Computed values

| formula | system | functional | result |
|---|---|---|---|
| GaN in the flat-layer P6_3/mmc-type hexagonal structure (planarity imposed), 8.33% of cation sites occupied by B | in-plane lattice fixed to that of wurtzite (0001) at -1% biaxial strain, one Ga44B4N48 special quasirandom structure | r²SCAN+rVV10 | effective coordination number of Ga 3.2; mean bond length of Ga 1.845 Å; effective coordination number of B 3.0; mean bond length of B 1.470 Å; effective coordination number of N 2.7; mean bond length of N 1.755 Å |
| GaN in the flat-layer P6_3/mmc-type hexagonal structure (planarity imposed), 16.7% of cation sites occupied by Er | zero pressure, one Ga40Er8N48 SQS | r²SCAN+rVV10 | effective coordination number of Ga 3.6; mean bond length of Ga 1.964 Å; effective coordination number of Er 4.7; mean bond length of Er 2.225 Å; effective coordination number of N 3.5; mean bond length of N 1.989 Å |
| wurtzite GaN doped with 50% Y on the cation sites | zero pressure, one Ga24Y24N48 SQS | r²SCAN+rVV10 | effective coordination number of Ga 3.8; mean bond length of Ga 1.971 Å; effective coordination number of Y 4.2; mean bond length of Y 2.267 Å; effective coordination number of N 3.5; mean bond length of N 2.071 Å |
| zinc blende GaN with Ca on 4.17% of the cation sites and Si on 4.17% of the cation sites | stress-free, one quasi-random Ga44Ca2Si2N48 cell | r²SCAN+rVV10 | effective coordination number of Ga 4.0; mean bond length of Ga 1.946 Å; effective coordination number of Si 4.0; mean bond length of Si 1.776 Å; effective coordination number of Ca 4.0; mean bond length of Ca 2.213 Å |
| (Li, Si)-codoped w-GaN with Li on 2.08% and Si on 4.17% of cation sites | zero pressure, one Ga45Si2LiN48 SQS | r²SCAN+rVV10 | effective coordination number of Ga 4.0; mean bond length of Ga 1.941 Å; effective coordination number of Si 4.0; mean bond length of Si 1.777 Å; effective coordination number of Li 4.0; mean bond length of Li 2.015 Å |
| (Zn, Ta)-codoped w-GaN with Zn on 4.17% and Ta on 2.08% of cation sites | zero pressure, one Ga45Zn2TaN48 SQS | r²SCAN+rVV10 | effective coordination number of Ga 4.0; mean bond length of Ga 1.944 Å; effective coordination number of Zn 4.0; mean bond length of Zn 2.019 Å; effective coordination number of Ta 4.0; mean bond length of Ta 1.945 Å |
| wurtzite GaN doped with 16.7% Sc on the cation sites | film orientation (0001), -1% biaxial strain, Ga40Sc8N48 simulation cell, one quasi-random structure | r²SCAN+rVV10 | effective coordination number of Ga 4.0; mean bond length of Ga 1.943 Å; effective coordination number of Sc 4.0; mean bond length of Sc 2.060 Å; effective coordination number of N 3.9; mean bond length of N 1.957 Å |
| wurtzite GaN with Be on 6.25% of the cation sites and compensating vacancies on 2.08% of the N sites | stress-free, one quasi-random Ga45Be3N47 cell | r²SCAN+rVV10 | effective coordination number of Ga 3.9; mean bond length of Ga 1.938 Å; effective coordination number of Be 3.6; mean bond length of Be 1.774 Å; effective coordination number of N 3.9; mean bond length of N 1.925 Å |